Simulation summary

Crystal	Space group	Case	Functional	Remark	Result
diamond-cubic Ge	-	Mn interstitial defect, minimum-energy geometry along the jump path	HSE06 hybrid DFT	the same calculation in r2SCAN missed its lab check	isotropic elastic dipole in charge state +2 with the Fermi level at the VBM (positive for lattice expansion) 7.6 eV
amorphous multicomponent oxide with In, Ga and Zn cations in a mole ratio of 1:4:1	-	O atom (bonded to 3 Ga and 1 Zn; 3.48 Å from the defect) at an O vacancy holding one H (charge -1; as H on metal; the missing O was bonded to 1 In and 2 Ga; nearest metals Ga at 1.5 Å, In at 1.6 Å, Ga at 2.3 Å, Ga at 3.3 Å and Zn at 3.6 Å)	HSE06 on r²SCAN geometries	such values missed their lab check; a learned potential made the glass; metals trap two of the electrons, and in HSE06 such forms are almost never as stable as charge +1	¹⁷O quadrupolar coupling constant C_Q 3.87 MHz
4H-SiC	P63mc	interstitial Ni, 4H polytype, charge +2, spin 1, about C3v symmetry, nucleus: Si with 4 C at 1.87 to 1.93 Å, 3.78 Å from the atom with the most spin, mean of 3 alike	r²SCAN on HSE06 geometries	-	Voronoi atomic spin population ρ 0.011 electrons
the aqueous cleavage of the Ge-Ge bond of GeHF2-GeH3 (a cluster model of germanium) by HF2⁻	-	3 further explicit waters, etchant at 1 mol/L, associative path	ωB97M-V/C-PCM//B3LYP-D4	this method missed its lab check	ΔG of the product complex vs. separated reactants (25 °C) -16.1 kJ/mol